First-principles data

Calculations on an m-ZrO2 (110) slab in vacuum (P21/c, 8 cation layers) (39 Å² surface cell, 3 H2O added to each of the top and bottom faces) with r2SCAN on r2SCAN+rVV10 geometries (remark: not checked against measurements) yield an energy relative to the bulk monoclinic (P21/c) phase and free H2O at 0 K of -93.1 meV per cation.